DFT results

| compound | case | method | bond length d_O–Al of the additional bond between the two reacting species [Å] | Mayer bond order of the additional O–Al bond between the two reactants | Hirshfeld fragment charge (first reactant) [e] | α minus β electron population on the first reactant's atoms |
|---|---|---|---|---|---|---|
| product complex of the gas-phase ligand exchange Ni(acac)2 + Al(CH3)2Cl → Ni(acac)Cl + Al(acac)(CH3)2 | triplet; acac: acetylacetonate | ωB97X-D3(BJ) | 1.86 | 0.57 | 0.38 | 1.89 |